Simulation summary

According to r2SCAN+U, Sm7Mo7O30 (space group P-1) (remark: 4f levels left out) has a computed least direct gap of 1.10 eV.

According to r²SCAN, the (001) face of Cu4TiS4 (space group I-42m) has an ionization potential of 5.80 eV.

According to r²SCAN, G-La2Si2O7 (space group P21/c) has a net magnetic moment of 0.00 μB per atom.

At the Boltzmann equation in PET-MAD, on a structure that the potential relaxed and DFT didn't level, ZnAl4S7 (space group C2) (temperature: 300) shows a mean lattice thermal conductivity at 300 K by the Boltzmann equation in a learned potential of 10.73 W/(m K), a lattice thermal conductivity in its best direction at 300 K by the Boltzmann equation in a learned potential of 12.29 W/(m K), a lattice thermal conductivity in its worst direction at 300 K by the Boltzmann equation in a learned potential of 9.58 W/(m K), a ratio of the best direction's lattice thermal conductivity to the worst's at 300 K by the Boltzmann equation in a learned potential of 1.28, a mean lattice thermal conductivity with one isotope of each element at 300 K by the Boltzmann equation in a learned potential of 10.99 W/(m K) and a mean width of the phonons, as a share of their frequency, at 300 K by the Boltzmann equation in a learned potential of 0.77 %.

According to r2SCAN+rVV10, for the best-conducting or the mean polarisation, GaAl2 (space group P4/nmm) has an energy of the lowest plasmon for the best-conducting or the mean polarisation of 14.99 eV.

According to r²SCAN, Ba2Sn3Ge3 (space group P-6m2) has a shear modulus of 15 GPa and a Young's modulus of 38 GPa.

At the r2SCAN+U level, Mg15CoO16 (space group R-3m) (temperature: 300) (remark: without scattering by spins) shows a mean lattice thermal conductivity with one isotope of each element at 300 K by the Boltzmann equation in r2SCAN+U of 29.46 W/(m K).

Experiment gives KIO3 (P1) a formation enthalpy of -508.4 kJ/mol (298 K). According to r²SCAN, KIO3 (space group R3c) has a formation energy of -0.99 eV per atom.